{"compound": "Y3Te2S2", "space_group": "C2/m", "method": "Eliashberg theory (on r2SCAN's linear response, with PBEsol's spin-orbit correction)", "Sommerfeld coefficient γ (r2SCAN, SOC-corrected where applicable) [mJ/(mol K²)]": 5.10, "superconducting transition temperature from anisotropic Eliashberg theory in r2SCAN, including any correction for spin-orbit coupling [K]": 0.0, "dimensionless e-ph coupling constant": 0.25, "r2SCAN superconducting transition temperature from isotropic Eliashberg theory including any spin-orbit correction [K]": 0.0, "λep⟨(ħω)²⟩ in r²SCAN, including any correction for spin–orbit coupling [meV²]": 92, "ωln [meV]": 15.3}
{"compound": "monoclinic La₂O₂(SO₄)", "space_group": "C2/c, #15", "system": "(110) face", "method": "r2SCAN+rVV10", "surface energy σ [J/m²]": 0.94}
{"compound": "orthorhombic Sr₂La₂O₅", "space_group": "Cmce, #64", "method": "strained cells' levels (r2SCAN, without spin-orbit coupling)", "electron DP constant [eV]": 1.9}
{"compound": "TlMgAsO4·6H2O", "space_group": "Pmn21", "method": "r2SCAN+rVV10", "ρ [g/cm3]": 3.30, "decomposition energy ΔEd (compound minus competing phases) [meV/atom]": -1, "cohesive energy Ec [eV per atom]": 3.85}
{"compound": "monoclinic Pr₂(CN₂)₃", "space_group": "C2/m, #12", "method": "r2SCAN meta-GGA", "high-frequency dielectric constant ε∞ (r2SCAN)": 4.25}
{"compound": "La2W3O12", "space_group": "C2/c", "method": "HSE06 hybrid DFT", "calculated direct gap Eg^dir [eV]": 5.47, "calculated fundamental gap including spin–orbit effects [eV]": 5.36, "ρ [g/cm3]": 6.50, "decomposition energy ΔEd (compound minus competing phases) [meV/atom]": -19, "experiment": "density 6570 kg/m³"}
{"compound": "trigonal HgCdS₂", "space_group": "P3m1, #156", "system": "temperature: 300, grain: 20", "method": "Boltzmann equation in PET-MAD, on a structure that the potential relaxed and DFT didn't", "off-diagonal share of the lattice thermal conductivity at room temperature in an MLIP-based BTE calculation [%]": 6.00, "Γ_4ph/Γ_total of heat-carrying modes (300 K, BTE, ML potential) [%]": 37.0, "κ-weighted median phonon MFP (MLIP, BTE, 300 K) [nm]": 9.6, "a-axis lattice thermal conductivity at room temperature (BTE, machine-learned potential) [W m-1 K-1]": 1.69, "b-axis lattice thermal conductivity at room temperature (machine-learned interatomic potential, phonon BTE) [W m-1 K-1]": 1.69, "c-axis lattice thermal conductivity at room temperature from the Boltzmann transport equation with a machine-learned potential [W m-1 K-1]": 1.18}
{"compound": "CaPd2O4", "space_group": "I41/a", "system": "(112) surface", "method": "r2SCAN meta-GGA", "surface energy σ [J/m²]": 1.33}
{"compound": "SrCl4", "space_group": "P-1", "method": "r2SCAN meta-GGA", "ρ [g/cm3]": 2.58, "decomposition energy ΔEd (compound minus competing phases) [meV/atom]": 57, "cohesive energy Ec [eV per atom]": 3.09}
{"compound": "tetragonal AgMg₂InTe₄", "space_group": "I4̄2m, #121", "method": "HSE06 hybrid DFT", "ΔHf [eV per atom]": -0.72}
{"compound": "trigonal AlGeP", "space_group": "P3m1, #156", "method": "HSE06 hybrid DFT", "calculated direct gap Eg^dir [eV]": 1.75, "calculated fundamental gap including spin–orbit effects [eV]": 1.18, "ρ [g/cm3]": 3.38, "decomposition energy ΔEd (compound minus competing phases) [meV/atom]": 63}
{"compound": "triclinic Tl₂SiSe₃", "space_group": "P1̄, #2", "system": "(11̄0) face", "method": "r2SCAN meta-GGA", "surface energy σ [J/m²]": 0.12}